Calculated properties

Sc₂Ge₂Te₅ (space group P3̄m1), +1.2% equibiaxial strain in (0001) / rev-vdW-DF2 / cell length a: 4.219 angstrom / c-axis lattice parameter: 16.91 angstrom / ρ_calc: 5.560 g cm⁻³ / mean nearest-neighbor separation: 2.928 angstrom / shortest center-to-vertex distance in the Te coordination polyhedron: 2.852 angstrom / longest Te–neighbour distance in the first coordination sphere: 3.078 angstrom